Formula, Space group, System, Theory, Remark, Result, experimental value
orthorhombic cadmium zinc selenide (CdZn2Se3), Imm2, "(010) facet, film 18.7 angstroms in thickness", DFT-PBE, -, valence band maximum below the vacuum level 5.69 eV, -
cubic In-W compound InW3, Fm-3m, -, DFT-PBE, -, bulk modulus K 232 GPa, -
K2PtC2, P-3m1, "(11-20) surface, 5.1 Å film", TPSS, doubtful: it includes the strain energy of another functional's geometry, surface energy γ 0.26 J/m2, -
Sc3In2N5, C2/m, "Ca substituting for Sc (site 1 of 2), 1 in 9", optB88-vdW, doubtful: it includes the strain energy of another functional's geometry, energy of substitution 2.64 eV, -
(010) monoclinic SrSO3 surface, P2_1/m, film 10.5 angstroms in thickness, DFT-PBEsol, -, surface energy γ 0.57 J/m2, -
(110) CsCl-type MgSc surface, -, film 7.6 angstroms in thickness, DFT-PBEsol, -, DOS at E_F 1.386 states/eV per atom, -
(10-10) hexagonal ZnTe surface, P6_3mc, film 11.3 angstroms in thickness, PBE+D3, -, valence band maximum below the vacuum level 5.22 eV, ZnTe (F-43m): ionisation energy 5.79 eV
(010) monoclinic Ru-Pt-Ni compound Ru2PtNi surface, Cm, film 8.0 angstroms in thickness, DFT-PBE, -, electronic density of states near the Fermi level (within about 0.2 eV) 1.516 states/eV per atom, -
SnGe2N4, P21/m, "Al substituting for Ge (site 2 of 2), 1 in 8", mBJ, -, net μ_spin per cell 1 μB; maximum atom-resolved spin moment 0.557 μB, -
monoclinic Al8P3As5, Cm, "neutral missing arsenic atom (v_As) (site 1 of 5), simulation box of 32 atoms", DFT-PBE, doubtful, net μ_spin per cell 0.111 μB; maximum atom-resolved spin moment 0.016 μB, -
trigonal indium gallium aluminum nitride (InGaAlN3), P3m1, -, PBEsol0, -, computed largest gap near E_F 2.641 eV; computed electronic gap between occupied and empty levels 2.641 eV, -
NbW2MoS8, P3m1, "neutral Nb-on-W antisite (site 1 of 2), 36-atom cell, from the pure elements", rev-vdW-DF2, doubtful: it includes the strain energy of another functional's geometry, ΔE_f -0.56 eV, -